Computed values

| Compound | Symmetry | Functional | Remark | ω_max(Γ) [1/cm] |
|---|---|---|---|---|
| BaMoS4 | I41/a | DFT (PBEsol) | without LO-TO splitting | 493 |
| Zr4CdC2As | P-6m2 | SevenNet-0 (machine-learned potential) | without LO-TO splitting | 453 |
| CuAgIrCo | Pmm2 | SevenNet-0 (machine-learned potential) | without LO-TO splitting | 221 |
| Ni2PdIn4 | R-3m | DFT (PBEsol) | without LO-TO splitting | 194 |
| AlFeCuTi | F-43m | r2SCAN meta-GGA | without LO-TO splitting | 327 |
| half-Heusler PbPtZr | - | DFT-LDA | without LO-TO splitting | 180 |
| NiPdPtCo | P2/m | MACE-MPA-0 (machine-learned potential) | without LO-TO splitting | 238 |
| InSm₃O | Pm-3m | MACE-MPA-0 (machine-learned potential) | without LO-TO splitting | 301 |